DFT results

## orthorhombic La4IrTe3 (space group Cmmm)
r2SCAN+rVV10 results
bulk modulus: 54 GPa